First-principles data

PET-OMat-S (machine-learned potential) run on NbWCr₂N₂ [P4mm, no. 99] finished: cell volume per atom = 11.0 Å3/atom
GGA-PBE run on TiWCP [P6̄m2, no. 187] finished: cell volume per atom = 12.6 Å3/atom